Crystal, Space group, Functional, Result, experiment
NaVSi₂O₆ pyroxene, -, r2SCAN+U, ρ 3.51 g/cm³; signed distance to the hull of all other phases (positive above) -42 meV per atom, -
BaOs₂P₂, I4/mmm, DFT-r2SCAN, ρ 9.55 g/cm³; signed distance to the hull of all other phases (positive above) -131 meV per atom; cohesive energy per atom 5.82 eV/atom; density of states at the Fermi level 0.34 per eV per atom, -
Co₃Al₃Cr₂O₁₂, R3, r2SCAN+U, largest local moment 2.38 Bohr magnetons; saturation magnetization 0.00 T; min(E_non-FM) − E_FM -78 meV per magnetic atom, -
BaHgF4, I41/amd, r2SCAN+rVV10, ρ 6.90 g/cm³; cohesive energy per atom 3.98 eV/atom, -
TlReCl₆, P4₂/mmc, r2SCAN+rVV10, ρ 4.52 g/cm³; cohesive energy per atom 3.26 eV/atom; density of states at the Fermi level 0.611 per eV per atom, -
chromium dioxide, Pbcn, r2SCAN+U, magnetization M 0.67 Bohr magnetons per atom, CrO2 (P42/mnm): saturation moment per atom 0.69 μB (0 K)
GaZrTe, I4/mmm, DFT-r2SCAN, magnetization M 0.00 Bohr magnetons per atom, -
Rb₅K₅Cd₃O₈, Cm, DFT-r2SCAN, calculated minimum vertical gap between the valence and conduction bands 1.50 eV, -
Ba₄MnO₅, Cmc2₁, r2SCAN+U, enthalpy of formation -2.64 eV/atom, -
LuCuAl₂, Cmcm, DFT-r2SCAN, ρ 7.08 g/cm³; cohesive energy per atom 4.33 eV/atom; density of states at the Fermi level 0.309 per eV per atom, -
AgMn₂FeTe₄, P222₁, DFT-r2SCAN, enthalpy of formation -0.33 eV/atom, -
K₃Sc₃Zr₂O₁₀, C2/m, r2SCAN+rVV10, compression modulus 86 GPa, -
KMnO₂, C2/m, r2SCAN+U+rVV10, largest local moment 3.33 Bohr magnetons; saturation magnetization 0.00 T; min(E_non-FM) − E_FM -48 meV per magnetic atom, -
CsUF₇, Pmmn, DFT-r2SCAN, enthalpy of formation -3.46 eV/atom, -
HgSeS₂, C2/c, DFT-r2SCAN, atomic volume 25.6 Å³ per atom, -
KLaTe₂, Fd3̄m, DFT-PBE, magnetization M 0.00 Bohr magnetons per atom, -
Pa₂FeSb₄, P4̄m2, r2SCAN+rVV10, calculated band-gap energy 0.00 eV, -
thorium(IV) nitride, R3̄m, r2SCAN+rVV10, enthalpy of formation -1.90 eV/atom, formation enthalpy -1315 kJ/mol (298 K)
Na₃MgNbO₅, P1̄, DFT-HSE06, calculated band-gap energy 5.24 eV, -
Ta₂VFe₃, P6₃/mmc, DFT-r2SCAN, atomic volume 13.7 Å³ per atom, -
Na₂ZnS₂, P4̄m2, DFT-r2SCAN, enthalpy of formation -1.12 eV/atom, -
NaMn₂CuAs₂, I4₁md, DFT-r2SCAN, magnetization M 0.00 Bohr magnetons per atom, -
K₄PbMnTe₄, I4̄, DFT-PBE, atomic volume 44.7 Å³ per atom, -
KAuTe, Ibam, DFT-HSE06, calculated minimum vertical gap between the valence and conduction bands 2.78 eV, -
SrZnGa, P63/mmc, DFT-r2SCAN, magnetization M 0.00 Bohr magnetons per atom, -
LiNbN2, P3m1, DFT-r2SCAN, atomic volume 11.2 Å³ per atom, -
Ba2PbSn2S5, P-1, r2SCAN+rVV10, enthalpy of formation -1.34 eV/atom, -
Rb₇V₂F₁₁, I4/mmm, DFT-r2SCAN, atomic volume 18.9 Å³ per atom, -
Ca₂AlCrO₅, Ima2, PBEsol+DMFT at 600 K, "proportion of states on the magnetic ions at the poorer edge of the DMFT band gap, defined as 0 if the gap is absent or set by a broad band 76 %; site-averaged persistent magnetic moment μ_Cr in DMFT 2.9 Bohr magnetons", -
Rb₂TiI₄Cl₂, I4/mmm, DFT-r2SCAN, calculated band-gap energy 1.05 eV, -
Sc₂CrBe₃, R3̄m, DFT-r2SCAN, largest local moment 2.80 Bohr magnetons; saturation magnetization 0.00 T; absolute spin polarisation at the Fermi level 0.0 %; min(E_non-FM) − E_FM -181 meV per magnetic atom, -
Rb₂NiO₃, Cmcm, r2SCAN+rVV10, atomic volume 16.0 Å³ per atom, -